Simulation summary

1. V8Ir in I4/mmm: PBEsol second-order elastic constant C33 332.4 GPa, second-order elastic constant C44 59.96 GPa, VRH Poisson's ratio 0.369, polycrystalline longitudinal sound velocity 6.022 km s⁻¹, polycrystalline transverse sound velocity 2.741 km s⁻¹, Debye temperature from elastic constants 391.6 K